Calculated properties

According to r2SCAN+U, monoclinic Fe2PdO5 [C2/c] has a number of electrons in occupied 3d states per Fe atom of 5.7, an occupied Fe 3d band center relative to the valence band maximum of -5.64 eV, a number of electrons in occupied 4d states per Pd atom of 7.8, an occupied Pd 4d band center relative to the valence band maximum of -3.86 eV, a number of electrons in occupied 2p states per O atom of 5.0 and an occupied O 2p band center relative to the valence band maximum of -3.22 eV.
According to r²SCAN, Ca2PdGa3 [P63/mmc] has a number of electrons in occupied 4d states per Pd atom of 9.3, a mean energy of the filled palladium 4d states measured from the Fermi level of -3.41 eV, a number of electrons in occupied 4s states per Ga atom of 1.2, a mean energy of the filled gallium 4s states measured from the Fermi level of -6.36 eV, a number of electrons in occupied 4p states per Ga atom of 2.6 and a mean energy of the filled gallium 4p states measured from the Fermi level of -2.77 eV.
At the r²SCAN level, Pb2HgNpO8 [Cmmm] shows a number of electrons in occupied 6s states per Pb atom of 1.0, an occupied Pb 6s band center relative to the valence band maximum of -7.34 eV, a number of electrons in occupied 6p states per Pb atom of 0.8, an occupied Pb 6p band center relative to the valence band maximum of -3.73 eV, a number of electrons in occupied 5d states per Hg atom of 9.9 and an occupied Hg 5d band center relative to the valence band maximum of -4.99 eV.
At the r²SCAN level, Ag9Zn2Ga [P4/mmm] shows a number of electrons in occupied 4d states per Ag atom of 9.9, a mean energy of the filled silver 4d states measured from the Fermi level of -5.06 eV, a number of electrons in occupied 3d states per Zn atom of 10, a mean energy of the filled zinc 3d states measured from the Fermi level of -7.70 eV, a number of electrons in occupied 4s states per Ga atom of 1.5 and a mean energy of the filled gallium 4s states measured from the Fermi level of -6.34 eV.